First-principles data

Ti6Ni7 in R-3m; r²SCAN; E_f: -0.36 eV/atom
tetragonal PrIr4B4 in P4_2/n; PBE; E_f: -0.55 eV/atom
cubic NaLiBa2F6 in Fm-3m; PBEsol; E_f: -3.41 eV/atom
orthorhombic Rb2P3 in Fmmm; r²SCAN; E_f: -0.57 eV/atom
hexagonal Cr2B5 in P-6m2; PBE; E_f: -0.34 eV/atom
tetragonal KV2O2F5 in I4/mmm; r2SCAN+rVV10; E_f: -3.03 eV/atom
LaBe13 in Fm-3c; r2SCAN+rVV10; E_f: -0.14 eV/atom
cubic Tl2AgCuF6 in Fm-3m; HSE06; E_f: -1.62 eV/atom
HgSb2Se4 in C2/m; r2SCAN+rVV10; E_f: -0.28 eV/atom
orthorhombic FrFeF3 in C222_1; r2SCAN+U; E_f: -2.71 eV/atom
cubic thallium chloroplatinate in Fm-3m; r2SCAN+rVV10; E_f: -1.04 eV/atom
monoclinic Rb3Na2Lu5O10 in C2/m; r²SCAN; E_f: -2.96 eV/atom